{"compound": "CsKH6SnO6", "space_group": "R3", "system": "+3% biaxial strain in the (0001) plane", "method": "r2SCAN", "volume [A^3/atom]": 11.8}
{"compound": "AuPSn₂O₆", "space_group": "#25", "method": "PET-MAD-S 1.6 (machine-learned potential)", "volume [A^3/atom]": 13.5}
{"compound": "MgZnH₃F", "space_group": "#38", "method": "r2SCAN", "volume [A^3/atom]": 9.8}
{"compound": "Pt₂TlS₃", "space_group": "#164", "system": "biaxial ε_∥ = +0.75%, (0001) plane", "method": "SevenNet-l3i5 (machine-learned potential)", "volume [A^3/atom]": 23.3}